Simulation summary

Calculations on Br_{Te} (next to 4 Te and 2 Zr) in ZrTe₅ (zirconium pentatelluride) (Cmcm, orthorhombic) (1 out of 30) with HSE06+D3(BJ) yield a theoretical E_LUMO − E_HOMO of 0.000 eV.

With r2SCAN, we obtain for BaRh₃Zn₂ (P6/mmm, hexagonal) an elastic constant C33 of 208.6 GPa, an elastic constant C44 of 54.57 GPa, an isotropic Poisson ratio (VRH) of 0.319, a polycrystalline longitudinal sound velocity of 4.556 km/s, a polycrystalline transverse sound velocity of 2.349 km/s and a Debye temperature from elastic wave velocities of 298.4 K.

Calculations on Pd₅PtGe₃ (Amm2, orthorhombic) with PBEsol yield a formation enthalpy of -0.6 eV per atom.

With MACE-MPA-0+D3(BJ) (machine-learned potential), we obtain for the (11-20) surface of AlSnO₃ (P-31m, trigonal) (7.5 Å thick film) a specific surface energy of 0.4 J m-2.

Calculations on V_{Ru} (q = 0) in Ru₂RhAl₃ (P-3m1, trigonal) (36 atoms/cell) with r2SCAN yield a mean radial shift ⟨Δr⟩ of the defect's first neighbours (negative if inward) of 0.018 Å and a maximum change in position of a host atom of 0.045 Å.

Calculations on the (110) surface of HfAu₅Zn₄ (P4/mmm, tetragonal) (8.8 Å thick film) with r2SCAN yield an electronic density of states near the Fermi level (within about 0.2 eV) of 0.394 states/eV per atom.

With r2SCAN, we obtain for Zr_{Nb} in KNbO₃ (potassium niobium oxide) (Fd-3m, cubic) (1 out of 8) a lattice constant a of 10.64 Å, a mean dopant–neighbour distance over the 6 closest atoms of 2.090 Å and a volume change per atom of 1.542 %.

Calculations on W_{Zr} in ZrS (zirconium monosulfide) (P4/nmm, tetragonal) (25% W substitution) with r2SCAN yield a lattice constant a of 3.506 Å, a c-axis lattice parameter of 5.692 Å, a mean dopant–neighbour distance over the 6 closest atoms of 2.684 Å and a volume change per atom of -2.859 %.

With optB88-vdW, we obtain for WRuNi₂ (P4/mmm, tetragonal) an electronic density of states near the Fermi level (within about 0.4 eV) of 0.762 states/eV per atom.

Calculations on Bi₅As₃Se₁₂ (Pm, monoclinic) with r2SCAN (remark: doubtful: it relaxed to a cell whose proportions differ from the given one's by over 8%) yield a hole effective mass m_h* harmonically averaged over directions of 0.670 m0 and an enthalpy of mixing ΔH_mix from the Pnma end members Bi₂Se₃ and As₂Se₃ of 28.25 meV atom⁻¹.

With optB86b-vdW, we obtain for Ag_{Ru} (site 2 of 3) in Ru₅Ni₃ (P-6m2, hexagonal) (5% Ag substitution) an electronic density of states near the Fermi level (within about 0.4 eV) of 1.274 states/eV per atom.

With PBEsol, we obtain for a (10-10) film of Sc3RhCu2 (about 8 Å thick ({211} on the underlying cubic axes), with Ag for the outermost Cu) a mean nearest-neighbour (NN) spacing of 2.656 Å, a height difference Δz between the highest and lowest atoms of 6.759 Å and a distance from a substituted site to the nearest host atom in the film of 2.798 Å.

Calculations on the (001) surface of CoCu₂Al₄ (C2/m, monoclinic) (8.0 Å thick film) with r2SCAN yield a specific surface energy of 1.1 J m-2.

Calculations on a neutral As-on-Si antisite (site 1 of 2) in Y8Si5As (I-4) (28-atom cell, from the pure elements) with OFR2 (remark: doubtful: it includes the strain energy of another functional's geometry) yield an energy of formation of -1.4 eV.

With PBEsol, we obtain for La_{Ga} (q = 0) (9-fold site) in LaPt₆Ga₄ (P-6m2, hexagonal) (33-atom host supercell, chemical potentials taken from the elemental phases) (remark: doubtful: the cell, or its vacuum, may be too small for this result) an energy of formation of 1.6 eV.

Calculations on Br_{Te} (site 2 of 3) in a sheet of Bi₂Te₃ (bismuth(III) telluride) (1 out of 18) with HLE16 yield a theoretical maximum bandgap in the neighbourhood of the Fermi energy of 1.401 eV and a theoretical E_LUMO − E_HOMO of 0.000 eV.